Calculated properties

DFT-PBEsol gives randomly distributed substitutional Mg on Ru sites in AlRu in Pm$\bar{3}$m, no. 221 (11.8 per 100 lattice sites, or 24% of the Ru sites) a minimum Mg–Mg nearest-neighbor distance of 2.86 angstrom, a smallest separation between any magnesium atom and its nearest ruthenium neighbour of 2.77 angstrom, a smallest separation between any magnesium atom and its nearest aluminum neighbour of 2.56 angstrom, a minimum Ru–Ru nearest-neighbor distance of 2.92 angstrom, a smallest separation between any ruthenium atom and its nearest aluminum neighbour of 2.42 angstrom and a minimum Al–Al nearest-neighbor distance of 2.59 angstrom.